DFT results

InSb₃STe₂Se₃ [Cm, #8] by PBE+D3(BJ) (remark: doubtful: the gap is so narrow that the bands may be crossed or inverted) => theoretical smallest direct gap 0.447 eV
Y₃C₂I [P3̄m1, #164] by PBEsol => theoretical smallest direct gap 0.200 eV
WSTe [P3̄m1, #164], -1.5% isotropic strain within the (0001) plane by GW (G0W0 from PBE) => theoretical smallest direct gap 1.879 eV
ordered Sn₀.₅Si₀.₅O₂ [Cmmm, #65], +6.75% shear, axes [100] and [010] by GW (G0W0 from LDA) => theoretical smallest direct gap 4.318 eV
RbO [Immm, #71] by HSE06@PBE => theoretical smallest direct gap 3.496 eV
hexagonal La₂O₂S, +6.75% shear, axes [112̄0] and [11̄00] by PBE => theoretical smallest direct gap 3.084 eV
SnGeSeS3 [P1] by GW (G0W0 from PBE) => theoretical smallest direct gap 2.879 eV
CuBiSrO₃ [Cmcm, #63] by PBE => theoretical smallest direct gap 1.410 eV